DFT results

When a (11-20) slab of Al1 Mg1 (space group R-3m) (9.2 Å thick layer) is calculated with DFT (PBEsol), the DOS within ~0.2 eV of E_F is 0.413 states/eV per atom. When Co_B in γ-lithium metaborate (site fraction 1/8) is calculated with DFT (PBEsol), the substitution energy is 5.79 eV. We ran r2SCAN meta-GGA on a (100) slab of O4 Si1 Sn1 (space group Pmn2_1) (8.9 Å thick layer) and found that its VBM depth below vacuum is 6.68 eV. We ran SevenNet-0 (machine-learned potential) on Hf3 O8 Zr1 (space group P1) and found that its VRH shear modulus G is 87.09 GPa, its isotropic Young's modulus in the Voigt–Reuss–Hill (VRH) scheme is 222.6 GPa, its ω_max(Γ) of the simulation cell is 703.8 cm-1, its enthalpy of mixing ΔH_mix from the P21/c end members HfO2 and ZrO2 is -0.477 meV/atom, its Hill-averaged Poisson ratio is 0.278 and its isotropic aggregate V_P is 5.648 km s⁻¹. We ran MACE-MPA-0 (machine-learned potential) on Ga substituting for Cu in CuZnSe2 (space group R3m) (1 in 7) and found that its substitution energy is -1.62 eV. When Al5 As4 P1 (space group R3m) is calculated with DFT (PBE), the elastic constant C13 is 34.80 GPa, the elastic constant C33 is 141.0 GPa, the elastic constant C44 is 36.41 GPa, the Hill-averaged Poisson ratio is 0.254, the empirically predicted hardness H_V is 6.221 GPa and the isotropic aggregate V_P is 6.098 km s⁻¹. When V_Al⁰ (site 2 of 2) in Al1 Ga2 P3 (space group P3m1) (48-atom supercell, referenced to the pure elements) is calculated with DFT (PBEsol) (remark: doubtful), the formation energy is 4.63 eV. We ran DFT (PBE) on the (11-20) surface of h-MgO (space group P63/mmc) (7.0 Å film) and found that its specific surface energy is 1.16 J m-2. Measurements on MgO (phase not stated) find a surface energy of 1.2 J/m² (single crystal, effective cleavage initiation energy, approximate mean, precracked and tested at 77 K, double-cantilever beam cleavage). When the (001) surface of MoGeSi (space group Cmcm) (11.6 Å film) is calculated with DFT (PBE), the mean nearest-neighbour distance is 2.584 Å, the vertical distance between the film's topmost and bottommost nuclei is 9.642 Å and the minimum nearest-neighbour distance is 2.546 Å. We ran DFT-LDA on a (100) slab of Bi2O2Se (bismuth oxyselenide) (space group I4/mmm) (7.7 Å thick layer) and found that its VBM depth below vacuum is 5.05 eV. Experimentally, Bi2O2Se (I4/mmm) has an ionisation energy of 5.1 eV (n-type, valence band level). We ran PBE+D3(BJ) on a sheet of VMn3O8 (space group R-3m) (2 layers) and found that its DOS within ~0.2 eV of E_F is 0.291 states/eV per atom, its spin polarization P close to the Fermi level is 63.68 % and its maximum local spin moment is 2.885 Bohr magnetons. We ran DFT (PBEsol) on a neutral B interstitial in Hf5C2N3 (space group C2/m) (30-atom cell, from the pure elements) and found that its formation energy is 3.36 eV. We ran DFT-LDA on a 2D sheet of Ge2 S1 Se1 (space group P2_1/m) (thickness of 2 layers) and found that its cleavage energy is 0.46 J m-2. We ran DFT-LDA on a (11-20) slab of C2 Mo3 N2 Ti1 (space group P-3m1) (5.7 Å thick layer) and found that its DOS within ~0.2 eV of E_F is 0.562 states/eV per atom. We ran DFT (PBE) on Si_Ga in Ga1 In2 O6 Sc1 (space group R3) (site fraction 1/4) and found that its a-axis length is 5.373 Å, its lattice parameter c is 14.45 Å, its mean dopant–neighbour distance over the 6 closest atoms is 1.858 Å and its relative change in volume per atom is -0.327 %. When Mo_Hf (site 2 of 2) in Hf3 N4 Ti1 (space group P-1) (+1.5% (010) biaxial strain ({110} of the parent cubic lattice), 1 out of 12 replaced) is calculated with r2SCAN meta-GGA (remark: doubtful: it includes the strain energy of another functional's geometry), the substitution energy is 3.10 eV. When As substituting for S (next to 1 Cd and 3 Zn) in Cd4Zn2S3Se3 (space group P3m1) (1 in 9) is calculated with PET-OMat-S (machine-learned potential), the substitution energy is 1.55 eV. When Bi1 La1 O6 Ti2 (space group Pmm2) is calculated with DFT-LDA, the calculated energy gap is 0.00 eV. When BiCl2F (space group P4/mmm) is calculated with DFT (PBEsol), the atomic volume is 32.4 Å³ per atom. We ran PBE+D3(BJ) on V_Te⁰ (site 2 of 3) in Hf3 Se5 Te3 Zr1 (space group Pm) (cell size N_atoms = 24) and found that its average outward breathing displacement of the defect's nearest neighbours is 0.029 Å and its maximum host-atom displacement Δr_max is 0.050 Å. When Al substituting for Ge (site 2 of 5) in Ge9Si (space group I-4m2) (1 in 27) is calculated with r2SCAN meta-GGA, the substitution energy is 0.36 eV. When the (110) surface of β-Sn (space group I41/amd) (10.5 Å film) is calculated with DFT (PBE), the specific surface energy is 0.47 J m-2. Experiment gives Sn (I41/amd) a mean surface energy of 0.685 J/m² (solid-vapour, at the melting point). When Si1 Sn1 (space group Cmc2_1) is calculated with DFT (PBEsol), the D_calc is 4.528 g/cm3, the mean nearest-neighbour distance is 2.592 Å, the mean Si–neighbor distance (4 nearest neighbors) is 2.595 Å and the mean Sn–neighbor distance (4 nearest neighbors) is 2.595 Å. We ran r2SCAN+rVV10 on WSiC2 (space group P3m1) and found that its enthalpy of formation is 0.16 eV atom⁻¹.